Simulation summary

We ran ωB97X-D3(BJ) on the gas-phase ligand-exchange reaction Nb(CH3)3Cl2 + SiH3N(CH3)2 → Nb(N(CH3)2)(CH3)3Cl + SiH3Cl and found that its interatomic distance R(Nb-N) of the newly created bond in the first product is 1.91 angstrom, its Mayer's bond order for the new niobium-nitrogen bond in the first-listed product is 1.11, its Hirshfeld charge of Nb in the first product is 0.79 e, its d(Si–Cl) of the new bond in the second product is 2.05 angstrom, its Mayer bond order of the second product's new silicon–chlorine bond is 1.13 and its Si Hirshfeld charge (product 2) is 0.34 e.